When P₂Pt₄Sb₄Sr in Cc, monoclinic is calculated with PBEsol, the energy of mixing from SrPt4Sb6 and SrPt4P6 in the C2/c structure is 44.49 meV/atom.